Calculated properties

| Compound | Symmetry | System | observed | Functional | Remark | ΔE_f [eV per atom] |
|---|---|---|---|---|---|---|
| Pt₄NiSi₅ | P3m1 | - | - | PBEsol | doubtful: it includes the strain energy of another functional's geometry | -0.50 |
| ordered In₀.₅Ga₀.₅P₀.₇₅As₀.₂₅ | Pm | - | - | MACE-MPA-0 (machine-learned potential) | - | -0.30 |
| MoSiC2 | P63mc | - | - | optB88-vdW | doubtful: it includes the strain energy of another functional's geometry | 0.21 |
| HfMo₂N₃ | C2/m | C2/m-ordered, unlike-pair fraction 50% | - | PET-MAD-S 1.6 (machine-learned potential) | - | -0.91 |
| ellisite (Tl₃AsS₃) | R3m | - | - | PBE | doubtful: it includes the strain energy of another functional's geometry | -0.30 |
| AuAg₂Cl₃ | Cmcm | - | - | PBEsol | - | -0.28 |
| PbHfO₂S | P4/mmm | - | - | r2SCAN | - | -2.26 |
| ordered MgCl₁.₅Br₀.₅ | P3m1 | - | - | PET-MAD-S 1.6+D3(BJ) (machine-learned potential) | - | -2.14 |
| LiPd7 | Fm-3m | - | - | LDA | - | -0.17 |
| TaWSi₄ | Cmmm | - | - | PBEsol | - | -0.48 |
| ordered SnS₀.₅Se₀.₂₅Te₀.₂₅ | Pmmm | - | - | r2SCAN | - | -0.31 |
| AgPdAl₂ | Fm3̄m | - | - | PBE | - | -0.44 |
| ordered CdS₀.₅Se₀.₅ | R3̄m | - | - | optB88-vdW | - | -0.60 |
| rutile-type IrO₂ | - | - | formation enthalpy -250 kJ/mol, or -0.86 eV/atom | PBE | doubtful: it includes the strain energy of another functional's geometry | -0.82 |
| ordered Mg₀.₅Zn₀.₅O | P6̄m2 | - | - | r2SCAN | - | -2.29 |
| ordered Si₀.₅Ge₀.₅ | P6₃/mmc | - | - | PBE | - | 0.35 |
| Sc₂Te₃ | R3̄m | - | - | PBE+D3(BJ) | - | -1.18 |
| Ta₄WS₈ | P3̄m1 | - | - | LDA | doubtful: it includes the strain energy of another functional's geometry | -1.10 |
| ordered Hf₀.₅Zr₀.₅C | Fd3̄m | - | - | PET-OMat-S (machine-learned potential) | - | -0.96 |
| TiTaNb2N4 | P4/mmm | - | - | PBEsol | - | -1.37 |
| RbSnBr3 | Pm-3m | - | - | LDA | - | -1.41 |
| ordered ZnSe₀.₄Te₀.₆ | I4̄m2 | - | - | LDA | - | -0.34 |
| SmNi₂B₂ | C2/c | - | - | PBE | - | -0.52 |
| LuYAg₆ | R3̄m | - | - | SevenNet-l3i5 (machine-learned potential) | - | -0.22 |
| Zr3Ta5C8 | R-3m | - | - | rSCAN | doubtful: it includes the strain energy of another functional's geometry | -0.90 |
| KNiTlF6 | Imma | - | - | PBE+U | - | -2.42 |
| Pb₂SnTiO₆ | Amm2 | - | - | revTPSS | doubtful: it includes the strain energy of another functional's geometry | -1.87 |
| PtSeTe | P3m1 | P3m1-ordered, unlike-pair fraction 75% | - | PET-OMAD-S (machine-learned potential) | doubtful: it includes the strain energy of another functional's geometry | -0.38 |
| ordered Mo₂Se₀.₅S₀.₅ | P3m1 | - | - | rev-vdW-DF2 | - | 0.07 |
| Sn₂Bi₂Te₅ | Cm | - | - | AM05 | doubtful: it includes the strain energy of another functional's geometry | -0.20 |
| ReRu | R3̄m | - | - | RPBE | doubtful: it includes the strain energy of another functional's geometry | 0.08 |
| RuCo3GeSi3 | R3 | - | - | MACE-MPA-0 (machine-learned potential) | - | -0.51 |